Eu2MgO3 [Immm] was studied in PBEsol, where its longest distance from Eu to its first shell of neighbours equals 2.549 Å.